Q: What does DFT (r2SCAN) give for Bi on the Ti site in Hf1 O8 Ti1 Zr2 in Pm (1-in-4 replacement) (remark: doubtful)?
A: The total spin magnetic moment of the cell is 0.995 Bohr magnetons.

Task: estimate the DFT (PBE) result for the (001) surface of EuO in Fm-3m (5.1 Å film).
Answer: total magnetic moment per atom 3.48 μB per atom

Q: What does DFT (r2SCAN) give for C on the N site (next to 6 Ti) in Cr1 N4 Ti3 in P4/mmm (1-in-16 replacement)?
A: The DOS within ~0.4 eV of EF is 0.353 states/eV per atom, the spin polarization near EF is 1.10 %, the total spin magnetic moment of the cell is 10.49 Bohr magnetons and the maximum local spin moment is 2.700 Bohr magnetons.

Task: estimate the DFT (PBEsol) result for K2NiAs2 in Cmcm.
Answer: ΔEf -0.40 eV/atom

Task: estimate the MS2 result for a neutral Ti vacancy defect in AlB2-type TiB2 (supercell of 24 atoms, under boron-rich conditions) (remark: doubtful: it includes the strain energy of another functional's geometry).
Answer: defect formation energy 2.26 eV

Q: What does DFT (r2SCAN) give for the O1 Zn1(110) surface in F-43m (film 6.4 angstroms in thickness)?
A: The ionization energy is 6.09 eV.
Measurements on O1 Zn1 (P63mc) find an ionisation energy of 7.4 eV.

Q: What does DFT (PBEsol) give for the (11-20) surface of AlBN2 in R3m (8.5 Å film)?
A: The electron affinity χ is 2.65 eV.

Task: estimate the LDA (VWN) result for C2 N1 Ta3 in R32.
Answer: DOS within ~0.4 eV of EF 0.614 states/eV per atom

Q: What does DFT (PBE) give for the Au1 Ir1 Ni2(110) surface in Pmmm (film 4.3 angstroms in thickness)?
A: The mean nearest-neighbor separation is 2.543 Å, the slab thickness between the outermost nuclei is 2.477 Å and the shortest interatomic distance d_min is 2.493 Å.

Q: What does r2SCAN0+D4 give for Mg1 N2 Si1 in P3m1?
A: The calculated widest gap in the density of states around EF is 3.934 eV and the calculated energy of the lowest unoccupied state relative to the highest occupied state is 3.934 eV.
Experiment gives Mg1 N2 Si1 (Pna21) a band gap of 5.6 eV (X-ray emission and absorption).

Task: estimate the r2SCAN+rVV10 result for W substituting for Bi in PtBiTe in P213 (12.5% W).
Answer: DOS within ~0.4 eV of EF 0.460 states/eV per atom

Task: estimate the MACE-MPA-0 (machine-learned potential) result for Cd1 Pb10 Te12 Zn1 in C2/m (remark: doubtful: the cell and its end members may not have kept one structure).
Answer: formation energy referenced to the C2/m phases of Pb5ZnTe6 and Pb5CdTe6 0.167 meV/atom

Q: What does DFT (LDA) give for a neutral Ga vacancy defect in B1 Cu2 Ga1 Se4 in I-4 (32-atom supercell)?
A: The average nearest-neighbor outward relaxation at the defect site is -0.163 Å and the largest displacement of a host atom is 0.166 Å.

Task: estimate the SCAN result for a substitutional Nb impurity in W (1-in-32 replacement) (remark: doubtful: it includes the strain energy of another functional's geometry).
Answer: energy of substitution -0.22 eV

Q: What does DFT (PBE) give for the As1 Ga1 In2 Sb2(010) surface in Imm2 (film 20.2 angstroms in thickness)?
A: The electron affinity χ is 4.49 eV.

Q: What does DFT (PBE) give for a neutral W vacancy defect (site 1 of 3) in Mo1 O12 W3 in P4mm (32-atom supercell)?
A: The average nearest-neighbor outward relaxation at the defect site is 0.037 Å and the largest displacement of a host atom is 0.212 Å.

Q: What does DFT (PBEsol) give for Mg3ZnCd2S3Se3 in P31m?
A: The B0 is 56 GPa.

Task: estimate the optB88-vdW result for Sb on the Ta site in O4 Ta1 W1 in P-6m2 (1-in-4 replacement) (remark: doubtful: it includes the strain energy of another functional's geometry).
Answer: energy of substitution 6.77 eV

Q: What does DFT (PBEsol) give for a substitutional Pb impurity in β-Sn in I41/amd (12.5% Pb doping)?
A: The unit-cell parameter a is 5.868 Å, the unit-cell edge length c is 3.196 Å, the doped-site bond distance d_avg, averaged over the 6 nearest neighbours is 3.166 Å and the relative change in volume per atom is 2.399 %.

Task: estimate the DFT (LDA) result for Pb4 S3 Se1 in Pm-3m.
Answer: average volume per atom 25.5 A^3/atom

Q: What does DFT (PBEsol) give for the CaF2-type NiSi2(111) surface (film 18.7 angstroms in thickness)?
A: The work function φ is 4.58 eV.
Experimentally, NiSi2 (Fm-3m) has a work function of 5.03 eV.

Task: estimate the PBE+D3(BJ) result for Nb1 S2 Te2 W1 in Pm.
Answer: largest normal-mode wavenumber at the simulation cell's Brillouin-zone center 347.7 cm-1

Q: What does PET-OMAD-S (machine-learned potential) give for C1 Nb1 Ta1 in P3m1?
A: The average volume per atom is 13.7 A^3/atom.

Q: What does MACE-MPA-0 (machine-learned potential) give for B2 Ga3 In1 P6 in C2?
A: The B0 is 79 GPa.